When Ba₄Mg(CN₂)₄F₂ (space group P2₁/c, #14) is calculated with r2SCAN, the lattice vibrational free energy at 50 K is 86 meV per atom, the lattice vibrational free energy at 100 K is 84 meV per atom, the lattice vibrational free energy at 200 K is 71 meV per atom, the lattice vibrational free energy at 298 K is 51 meV per atom, the lattice vibrational free energy at 600 K is -46 meV per atom and the lattice vibrational free energy at 1000 K is -227 meV per atom.

When Cs₂NaC₆N₉ (space group P6₃/m, #176) is calculated with r2SCAN, the lattice vibrational free energy at 50 K is 106 meV per atom, the lattice vibrational free energy at 100 K is 102 meV per atom, the lattice vibrational free energy at 200 K is 86 meV per atom, the lattice vibrational free energy at 298 K is 63 meV per atom, the lattice vibrational free energy at 600 K is -39 meV per atom and the lattice vibrational free energy at 1000 K is -224 meV per atom.

We ran r2SCAN+U on Na3Co2SbO6 (space group C2/m) and found that its lattice vibrational free energy at 50 K is 60 meV per atom, its lattice vibrational free energy at 100 K is 59 meV per atom, its lattice vibrational free energy at 200 K is 50 meV per atom, its lattice vibrational free energy at 298 K is 34 meV per atom, its lattice vibrational free energy at 600 K is -54 meV per atom and its lattice vibrational free energy at 1000 K is -227 meV per atom.

We ran r2SCAN+rVV10 on SrCaY₄S₈ (space group R3m, #160) and found that its lattice vibrational free energy at 50 K is 35 meV per atom, its lattice vibrational free energy at 100 K is 31 meV per atom, its lattice vibrational free energy at 200 K is 14 meV per atom, its lattice vibrational free energy at 298 K is -14 meV per atom, its lattice vibrational free energy at 600 K is -141 meV per atom and its lattice vibrational free energy at 1000 K is -368 meV per atom.

When lithium fluoride is calculated with r2SCAN, the lattice vibrational free energy at 50 K is 62 meV per atom, the lattice vibrational free energy at 100 K is 62 meV per atom, the lattice vibrational free energy at 200 K is 56 meV per atom, the lattice vibrational free energy at 298 K is 42 meV per atom, the lattice vibrational free energy at 600 K is -38 meV per atom and the lattice vibrational free energy at 1000 K is -200 meV per atom.

When wadeite-type Rb₂SnSi₃O₉ is calculated with r2SCAN, the lattice vibrational free energy at 50 K is 82 meV per atom, the lattice vibrational free energy at 100 K is 80 meV per atom, the lattice vibrational free energy at 200 K is 70 meV per atom, the lattice vibrational free energy at 298 K is 53 meV per atom, the lattice vibrational free energy at 600 K is -32 meV per atom and the lattice vibrational free energy at 1000 K is -196 meV per atom.

When Nd₄Si₃S₁₂ (space group R3c, #161) is calculated with r2SCAN, the lattice vibrational free energy at 50 K is 44 meV per atom, the lattice vibrational free energy at 100 K is 40 meV per atom, the lattice vibrational free energy at 200 K is 25 meV per atom, the lattice vibrational free energy at 298 K is -1 meV per atom, the lattice vibrational free energy at 600 K is -119 meV per atom and the lattice vibrational free energy at 1000 K is -333 meV per atom.

We ran r2SCAN on RbLaO₂ (space group R-3m, #166) and found that its lattice vibrational free energy at 50 K is 37 meV per atom, its lattice vibrational free energy at 100 K is 33 meV per atom, its lattice vibrational free energy at 200 K is 15 meV per atom, its lattice vibrational free energy at 298 K is -13 meV per atom, its lattice vibrational free energy at 600 K is -141 meV per atom and its lattice vibrational free energy at 1000 K is -370 meV per atom.

When scandium(III) telluride (space group Immm, #71) is calculated with r2SCAN+rVV10, the lattice vibrational free energy at 50 K is 23 meV per atom, the lattice vibrational free energy at 100 K is 17 meV per atom, the lattice vibrational free energy at 200 K is -7 meV per atom, the lattice vibrational free energy at 298 K is -44 meV per atom, the lattice vibrational free energy at 600 K is -199 meV per atom and the lattice vibrational free energy at 1000 K is -464 meV per atom.

We ran r2SCAN on Na₅UO₆ (space group C2/m, #12) and found that its lattice vibrational free energy at 50 K is 50 meV per atom, its lattice vibrational free energy at 100 K is 48 meV per atom, its lattice vibrational free energy at 200 K is 37 meV per atom, its lattice vibrational free energy at 298 K is 17 meV per atom, its lattice vibrational free energy at 600 K is -85 meV per atom and its lattice vibrational free energy at 1000 K is -277 meV per atom.

When BaAg₂Sn₂ (space group I4/mmm, #139) is calculated with r2SCAN, the lattice vibrational free energy at 50 K is 15 meV per atom, the lattice vibrational free energy at 100 K is 6 meV per atom, the lattice vibrational free energy at 200 K is -27 meV per atom, the lattice vibrational free energy at 298 K is -72 meV per atom, the lattice vibrational free energy at 600 K is -254 meV per atom and the lattice vibrational free energy at 1000 K is -555 meV per atom.

We ran r2SCAN on CsAuC2 (space group P4/mmm) and found that its lattice vibrational free energy at 50 K is 65 meV per atom, its lattice vibrational free energy at 100 K is 57 meV per atom, its lattice vibrational free energy at 200 K is 31 meV per atom, its lattice vibrational free energy at 298 K is -3 meV per atom, its lattice vibrational free energy at 600 K is -146 meV per atom and its lattice vibrational free energy at 1000 K is -389 meV per atom.

We ran r2SCAN on Sb₃O₄F (space group P2₁/c, #14) and found that its lattice vibrational free energy at 50 K is 55 meV per atom, its lattice vibrational free energy at 100 K is 51 meV per atom, its lattice vibrational free energy at 200 K is 36 meV per atom, its lattice vibrational free energy at 298 K is 13 meV per atom, its lattice vibrational free energy at 600 K is -96 meV per atom and its lattice vibrational free energy at 1000 K is -298 meV per atom.

When AgCd₂AlSe₄ (space group I-42m, #121) is calculated with r2SCAN+rVV10, the lattice vibrational free energy at 50 K is 26 meV per atom, the lattice vibrational free energy at 100 K is 19 meV per atom, the lattice vibrational free energy at 200 K is -7 meV per atom, the lattice vibrational free energy at 298 K is -43 meV per atom, the lattice vibrational free energy at 600 K is -199 meV per atom and the lattice vibrational free energy at 1000 K is -466 meV per atom.

We ran r2SCAN on LuInO3 (space group P63cm) and found that its lattice vibrational free energy at 50 K is 59 meV per atom, its lattice vibrational free energy at 100 K is 57 meV per atom, its lattice vibrational free energy at 200 K is 46 meV per atom, its lattice vibrational free energy at 298 K is 27 meV per atom, its lattice vibrational free energy at 600 K is -68 meV per atom and its lattice vibrational free energy at 1000 K is -251 meV per atom.

We ran r2SCAN on BaMgSi (space group Pnma, #62) and found that its lattice vibrational free energy at 50 K is 29 meV per atom, its lattice vibrational free energy at 100 K is 24 meV per atom, its lattice vibrational free energy at 200 K is 4 meV per atom, its lattice vibrational free energy at 298 K is -28 meV per atom, its lattice vibrational free energy at 600 K is -168 meV per atom and its lattice vibrational free energy at 1000 K is -414 meV per atom.

We ran r2SCAN+rVV10 on CsGdS₂ (space group R-3m, #166) and found that its lattice vibrational free energy at 50 K is 27 meV per atom, its lattice vibrational free energy at 100 K is 21 meV per atom, its lattice vibrational free energy at 200 K is -2 meV per atom, its lattice vibrational free energy at 298 K is -36 meV per atom, its lattice vibrational free energy at 600 K is -184 meV per atom and its lattice vibrational free energy at 1000 K is -440 meV per atom.

When strontium iodide (space group Pnma, #62) is calculated with r2SCAN+rVV10, the lattice vibrational free energy at 50 K is 13 meV per atom, the lattice vibrational free energy at 100 K is 3 meV per atom, the lattice vibrational free energy at 200 K is -32 meV per atom, the lattice vibrational free energy at 298 K is -80 meV per atom, the lattice vibrational free energy at 600 K is -270 meV per atom and the lattice vibrational free energy at 1000 K is -582 meV per atom.

When LaCrGe₃ (space group P6₃/mmc, #194) is calculated with r2SCAN, the lattice vibrational free energy at 50 K is 28 meV per atom, the lattice vibrational free energy at 100 K is 24 meV per atom, the lattice vibrational free energy at 200 K is 4 meV per atom, the lattice vibrational free energy at 298 K is -27 meV per atom, the lattice vibrational free energy at 600 K is -166 meV per atom and the lattice vibrational free energy at 1000 K is -410 meV per atom.

When Y₃Mg₂VS₈ (space group R-3m, #166) is calculated with r2SCAN, the lattice vibrational free energy at 50 K is 39 meV per atom, the lattice vibrational free energy at 100 K is 36 meV per atom, the lattice vibrational free energy at 200 K is 22 meV per atom, the lattice vibrational free energy at 298 K is -3 meV per atom, the lattice vibrational free energy at 600 K is -120 meV per atom and the lattice vibrational free energy at 1000 K is -334 meV per atom.

We ran r2SCAN+rVV10 on Ag₂CdSiTeSe₃ (space group Cm, #8) and found that its lattice vibrational free energy at 50 K is 24 meV per atom, its lattice vibrational free energy at 100 K is 17 meV per atom, its lattice vibrational free energy at 200 K is -12 meV per atom, its lattice vibrational free energy at 298 K is -51 meV per atom, its lattice vibrational free energy at 600 K is -215 meV per atom and its lattice vibrational free energy at 1000 K is -491 meV per atom.

We ran r2SCAN on LaCu₂O₄ (space group I4₁/a, #88) and found that its lattice vibrational free energy at 50 K is 60 meV per atom, its lattice vibrational free energy at 100 K is 59 meV per atom, its lattice vibrational free energy at 200 K is 49 meV per atom, its lattice vibrational free energy at 298 K is 32 meV per atom, its lattice vibrational free energy at 600 K is -59 meV per atom and its lattice vibrational free energy at 1000 K is -236 meV per atom.

When Rb3K3HgF8 (space group R-3m) is calculated with r2SCAN, the lattice vibrational free energy at 50 K is 28 meV per atom, the lattice vibrational free energy at 100 K is 23 meV per atom, the lattice vibrational free energy at 200 K is 1 meV per atom, the lattice vibrational free energy at 298 K is -31 meV per atom, the lattice vibrational free energy at 600 K is -174 meV per atom and the lattice vibrational free energy at 1000 K is -424 meV per atom.

We ran r2SCAN on AgCrTeF2 (space group P4/mmm) and found that its lattice vibrational free energy at 50 K is 35 meV per atom, its lattice vibrational free energy at 100 K is 30 meV per atom, its lattice vibrational free energy at 200 K is 10 meV per atom, its lattice vibrational free energy at 298 K is -21 meV per atom, its lattice vibrational free energy at 600 K is -157 meV per atom and its lattice vibrational free energy at 1000 K is -395 meV per atom.